DFT results

Task: estimate the HISS result for a neutral missing Ga atom (v(Ga)) (site 6 of 7) in Ga7P3As3Sb [Cm] (42 atoms/cell).
Answer: calculated gap between filled and empty levels 0.000 eV

Task: estimate the HSE06 hybrid DFT result for a neutral In vacancy (next to 10 In and 2 Mg) in MgIn7 [Fm-3m] (32-atom cell) (remark: doubtful).
Answer: density of states within about 0.4 eV of the Fermi level 0.448 states/eV per atom